| crystal | space group | case | functional | result |
|---|---|---|---|---|
| Mn₃Co₄Ga | No. 65 | - | DFT-PBEsol | near-Fermi-level density of states (DOS, window half-width ≈ 0.4 eV) 0.713 states/eV per atom; spin polarization around the Fermi energy 68.59 %; max. atomic spin moment ms 2.744 μB; energy difference ΔE with respect to the P4/mmm ordered configuration 15.81 meV per atom |
| Ca₈Pd₆CuAg | No. 42 | - | vdW-DF | near-Fermi-level density of states (DOS, window half-width ≈ 0.4 eV) 0.371 states/eV per atom |
| Rh₂ZnPdBi₈ | No. 139 | - | DFT-PBEsol | near-Fermi-level density of states (DOS, window half-width ≈ 0.4 eV) 0.365 states/eV per atom |
| Ti₂NbCo₈Al | No. 69 | (001) plane strained biaxially by +2% | DFT-r2SCAN | near-Fermi-level density of states (DOS, window half-width ≈ 0.4 eV) 0.913 states/eV per atom; strain energy Es 9.721 meV per atom; average in-plane stress (σxx + σyy)/2 (tensile > 0) 6.370 GPa |
| Ba₂Ir₂Al₇Sn | No. 10 | - | DFT-PBEsol | near-Fermi-level density of states (DOS, window half-width ≈ 0.4 eV) 0.277 states/eV per atom; VRH shear modulus G 38.71 GPa; Young's modulus E in the Hill approximation 96.78 GPa; Voigt-Reuss-Hill Poisson ratio ν_VRH 0.250; polycrystalline longitudinal elastic wave velocity vl 4.303 km s⁻¹; speed of sound (shear waves, polycrystal) 2.484 km s⁻¹ |
| V₃RhGaTe₈ | No. 160 | - | DFT-PBEsol | near-Fermi-level density of states (DOS, window half-width ≈ 0.4 eV) 0.569 states/eV per atom; spin polarization around the Fermi energy -21.04 %; max. atomic spin moment ms 0.586 μB |
| Sr₂PtAuGa₁₂ | No. 139 | in the Sr₂PtAuAl₁₂ lattice | r²SCAN+SOC | near-Fermi-level density of states (DOS, window half-width ≈ 0.4 eV) 0.276 states/eV per atom |
| ZrIrAs | No. 131 | - | DFT-r2SCAN | near-Fermi-level density of states (DOS, window half-width ≈ 0.4 eV) 0.590 states/eV per atom; energy difference ΔE with respect to the F4̄3m ordered configuration 404.2 meV per atom |